DFT results

α-cristobalite SiO2(101) with 4.9 single silanols per nm², band of the bend of CH bonded to two C and Hf (the 2nd highest in wavenumber of 6 such; one mode per cell) at the reacting site after the step O-H* + HfCp(NMe2)3 → O-Hf(C5H5)(NMe2)2* + HNMe2, 1.6 nm² cell | rev-vdW-DF2 (remark: not checked against measurements; the product may have lower forms) | infrared intensity (per cell, field normal to the surface): 0.0 km/mol